| formula | symmetry | system | method | remark | density of electronic states g(E) within roughly 0.2 eV on either side of the Fermi level [states/eV per atom] |
|---|---|---|---|---|---|
| BaSr2Au6 (10-10) | P6/mmm | film thickness 7.1 Å | GGA-PBEsol | doubtful | 0.266 |